Formula & System & Functional & Remark & ΔE‡ relative to the separated reactants [eV] & Energy barrier with respect to the adsorbed state [eV] & Shift of the transition-state energy by the inhibitor, inhibited less uninhibited surface, each at its best site [eV] \\
\hline
methylated amorphous SiO2 with 2.8 Si-CH3/nm² and 1.4 OH/nm² (model of SiOCH) & reaction Ru(tmm)(CO)3 → Ru(tmm)(CO)2* + CO (Ru(tmm)(CO)3 = tricarbonyl(trimethylenemethane)ruthenium) at a full inhibitor layer of butanoic acid (bound by nPrCOOH + OH* → C4H7O2* + H2O; 0.7 per nm²), 1.45 nm² supercell & rev-vdW-DF2//r2SCAN+rVV10 & not checked against measurements; an unconfirmed saddle; one patch of a glass that a learned potential made; the slab may have a lower form & 1.26 & 1.74 & 0.05 \\